PBEsol run on Sc2InGaN4 in Amm2, No. 38, -3.6% uniaxial strain along [100] finished: strain energy Es = 10.10 meV per atom, uniaxial stress σ (positive in tension) = -6.546 GPa